Simulation summary

[PBEsol ΔSCF on r²SCAN+rVV10 geometries] clean, distorted cubic TaN(100) surface, surface Ta atom (bonded to 5 N, and to O of the adsorbate; 0.5 Å below the adsorbate-free surface's top heavy atom) beside reacted SOCl2 (split into OS (on Ta) and 2 × Cl (on Ta)), coverage = 0.65/nm2 (remark: its lab check passed, but had no case like this; the thin slab distorts; the surface is metastable, as it has a lower form; the slab is probably too thin, so it may be 0.4 eV off; other products may be lower): Ta 4f7/2 binding energy shift relative to the substrate peak = -0.01 eV